When the reaction [C6H5N]H* + MoO2Cl2 → [C6H5N]MoO2Cl* + HCl at a full inhibitor layer of aniline (bound by aniline → C6H6N* + H*; 1.7 per nm²), less one molecule per cell, on clean a-HfO2 surface (10 Pa gas pressure, 1.19 nm² cell) is calculated with transition-state theory on r²SCAN+rVV10 (remark: not checked against measurements; one patch of a glass that a learned potential made; the reference layer relaxed to a lower form; with estimated vibrations), the log10 of the net turnover frequency in s⁻¹ at 250 °C, neglecting competing reactions is 3.3, the log10 of the net turnover frequency in s⁻¹ at 400 °C, neglecting competing reactions is 4.2 and the log10 of the net turnover frequency in s⁻¹ at 550 °C, neglecting competing reactions is 4.1.

When the reaction Ru(tmm)(CO)3 → Ru(tmm)(CO)2* + CO* (Ru(tmm)(CO)3 = tricarbonyl(trimethylenemethane)ruthenium) at a full inhibitor layer of imidazole (bound by imidazole → C3H3N2* + ½ H2; 6.1 per nm²), less one molecule per cell, on bare Cu(111) (1.48 nm² cell, gas at 10 Pa) is calculated with transition-state theory on optB88-vdW//r²SCAN+rVV10 (remark: not checked against measurements; a surface atom is drawn up, over an unknown barrier; an unconfirmed saddle; the product can fall back, so it assumes a further step that takes 1 s; with estimated vibrations), the log10 of the net turnover frequency in s⁻¹ at 150 °C, neglecting competing reactions is -24.0, the log10 of the net turnover frequency in s⁻¹ at 250 °C, neglecting competing reactions is -21.9 and the log10 of the net turnover frequency in s⁻¹ at 350 °C, neglecting competing reactions is -20.5.